DFT results

Compound  Space group  Case  Theory  Remark  Result
tetragonal (P42/nmc) HfO2 with Te on 12.5% of the cation sites  -  stress-free, one quasi-random Hf28Te4O64 cell  r²SCAN+rVV10  this method missed its lab check; the tetragonal cell is distorted, and is tetragonal only on average  mean static relative permittivity at constant strain 31.7; lowest principal static dielectric constant at constant strain 21.8; intermediate principal low-frequency dielectric constant at constant strain, ionic plus electronic 34.9; maximum principal value of the clamped static dielectric tensor (constant strain) 38.4
isolated neutral Zr–Rh atom pair  -  head-on impact, CM-frame energies, lowest electronic state obtained  scalar-relativistic Hartree-Fock  not checked against measurements  classical turning point at 1000 eV 0.676 Å; classical turning point at 3000 eV 0.4784 Å
near-interface Si dangling bond with three C back-bonds at SiO₂/4H-SiC(11-20)  -  0.8 Å into the 4H-SiC from interface 2, total charge +1, reaction: Si-H + H in a bond of the channel → bare Si + H2  DFT (r2SCAN)  one path at one site in one model; an end point may not be fully relaxed; a higher saddle may be missing; more than one step, with one saddle converged; the path dips below its start; the same calculation in HSE06 missed its lab check  energy barrier from the initial state to the transition state 0.78 eV
C1 Si1  P6₃mc  C vacancy at the Si core of the basal 30° Shockley partial, 4H polytype, Burgers vector 1/3⟨1-100⟩, line along ⟨11-20⟩, glide plane (0001), core structure: glide set, with its core atoms paired along the line, one defect per 12.3 Å of line  HSE06 on r²SCAN geometries  not checked against measurements  stable q (core site, EF − EV = Eg/2) 0.00 e; stable q (bulk site, EF − EV = Eg/2) 2 e; +2/+1 charge-state transition energy at the dislocation core, referenced to the bulk valence band edge 1.04 eV; +1/0 charge-state transition energy at the dislocation core, referenced to the bulk valence band edge 1.11 eV; 0/-1 charge-state transition energy at the dislocation core, referenced to the bulk valence band edge 2.76 eV; charge transition level ε(+2/+1) in the bulk, relative to the VBM 1.67 eV
antipolar orthorhombic ZrO₂ (space group Pbca) with substitutional silicon at 6.25% of cation sites and charge-uncompensated vacancies at 1.56% of O sites  -  no applied stress, one SQS realization with cell contents Zr₃₀Si₂O₆₃  DFT (r2SCAN)  not checked against measurements  energy relative to the polar o-phase (Pca2_1) 22.3 meV per formula unit
P1 Ta1  I4₁md  slip by [1-10] on (001), slip between atomic layers separated by 1.90 Å  RPBE on r²SCAN geometries  not checked against measurements  unstable stacking-fault energy, relaxed only along the normal 1722 mJ/m²
polar orthorhombic (Pca2_1) Hf₀.₅Zr₀.₅O₂, La on 3.12% of cation sites, Al on 3.12% of cation sites, compensating O vacancies on 1.56% of O sites  -  no applied stress, one SQS realization with cell contents Hf₁₅Zr₁₅LaAlO₆₃  r²SCAN+rVV10  not checked against measurements  BH 196 GPa; isotropic aggregate shear modulus, (GV + GR)/2 106 GPa
a polycrystalline θ-CuAl2 interconnect line with no liner  -  trench twice as deep as wide, 295 K, diffuse walls, grains as long as the conductor is wide  r²SCAN + a Boltzmann-Landauer line model  not checked against measurements; some of the line model's inputs missed their lab checks  resistivity from phonon scattering 5.43 μΩ cm; resistivity added by wall scattering (10 nm wide trench) 5.84 μΩ cm; resistivity added by wall scattering (20 nm wide trench) 2.85 μΩ cm
amorphous indium gallium zinc oxide with an atomic ratio of In:Ga:Zn = 5:1:6  -  Ga atom (bonded to 5 O; 3.08 Å from the defect) at interstitial H (charge -1; as H on metal; nearest metals Zn at 1.6 Å, In at 2.0 Å, Zn at 3.0 Å, Ga at 3.1 Å and Zn at 3.2 Å)  DFT (r2SCAN)  not checked against measurements; a learned potential made the glass; usually not the lowest form at this charge; without the cell's charged background, about 0.2 eV higher per unit of positive charge; with the core hole its sign may differ  ΔEB(Ga 1s, initial state) with respect to the pristine-film Ga average -0.31 eV; initial-state Ga 1s core-level binding energy shift relative to the same atom in the defect-free structure -0.11 eV
thermal ALD recipe for PtSi (pulse order: PtF₆, SiH₂I₂) on PtSi(011) with Si surface termination (b < a < c cell)  -  doses: 10 Pa for 2 s then 100 Pa for 10 s, with 5 s purges  a mean-field microkinetic model on optB88-vdW//rev-vdW-DF2 (worse than guessing on published processes)  this model missed its lab check; saturation is unsure, as dense layers rebuild the surface; self-limited growth, off the film's composition; not yet steady  net Pt deposition per ALD cycle at 400 °C 0.26 atoms/nm²; net Si deposition per ALD cycle at 400 °C 0.051 atoms/nm²
thermal ALD of Ru on Ru(0001) from RuOF4, then H2  -  doses: 10 Pa for 2 s then 100 Pa for 10 s, with 5 s purges  a mean-field microkinetic model on r²SCAN+rVV10//rev-vdW-DF2 (worse than guessing on published processes)  this model missed its lab check; the window has gaps; near this end, the outcome rests on a by-product's vapour pressure, which is very unsure  minimum temperature of the ALD window, scanned from 50 to 400 °C 175 °C
amorphous InGaZnO4 (cooled at 270 K/ps)  -  In atom (neighbours O at 2.01, 2.13, 2.15 and 2.20 Å; H at 1.88 Å; nearest metal Ga at 3.07 Å; 1.88 Å from the defect) at an O vacancy holding one H (charge -1; as H on metal; the missing O was bonded to 2 In and 1 Zn; nearest metals In at 1.9 Å, In at 2.0 Å, In at 2.6 Å, Ga at 3.2 Å and Ga at 3.3 Å)  HSE06 ΔSCF on r²SCAN geometries  not checked against measurements; a learned potential made the glass; metals trap two of the electrons, and in HSE06 such forms are almost never as stable as charge +1; includes a lasting rearrangement of the glass; without the cell's charged background, about 0.2 eV higher per unit of positive charge  EB(In 3d) − ⟨EB(In 3d, defect-free film)⟩ 0.06 eV